Calculated properties

| Crystal | Space group | Case | Theory | Near-Fermi-level density of states (DOS, window half-width ≈ 0.4 eV) [states/eV per atom] | Electron spin polarization in an energy window around EF [%] | net spin magnetic moment per cell [μB] | Maximum local spin moment [μB] |
|---|---|---|---|---|---|---|---|
| Cu4AgTb | No. 216 | Li_Ag, site fraction 1/4 | HSE | 0.713 | -47.35 | 25.05 | 6.051 |